Compound; Case; Method; Remark; Result
diamond cubic Si; H at an interstitial site complexed with N at an interstitial site (H_i–N_i), charge 0, C1 symmetry, local vibrational mode: the 2nd highest of 4, a bend or wag of H across its bond to N; HSE06 at r²SCAN's lattice; the structure may be metastable in r2SCAN; harmonic frequency calculated in the 64-atom host supercell with one k-point 1236 cm^-1
α-cristobalite SiO2(101) with 4.9 single silanols per nm²; band of the O-H stretch of weakly hydrogen-bonded OH bonded to Si (one mode per cell) at the reacting site before the step O-H* + InMe3 → O-InMe2* + CH4, 1.6 nm² cell; GGA-PBEsol; such values missed their lab check in r2SCAN+rVV10; band position (harmonic approximation) 3493 cm^-1